Computed values

When CuNO3 (R-3c) is calculated with DFT-r2SCAN, the hole mass (harmonic mean over directions) is 2.109 m_e.
When Sc3BiAs4O16 (P2) is calculated with DFT-r2SCAN, the volume is 11.3 Å³ per atom.